Calculated properties

Compound & Space group & Method & Bulk elastic modulus [GPa] \\
\hline
Sc6O & P-31m & GGA-PBEsol & 72 \\
In$_4$Se$_3$S & No. 6 & HSE06+D3(BJ) & 33 \\
CsZnBiF6 & P312 & HISS & 27 \\
W$_2$SeO$_5$ & No. 139 & GGA-PBEsol & 200 \\
RbMgSbBr$_6$ & No. 149 & GGA-PBEsol & 13 \\
MgHfZn$_4$ & No. 191 & GGA-PBEsol & 83 \\
Na$_3$LiCl$_2$I$_2$ & No. 5 & GGA-PBEsol & 15 \\
TiTaW$_4$ & No. 65 & PET-OMAD-S (machine-learned potential) & 231 \\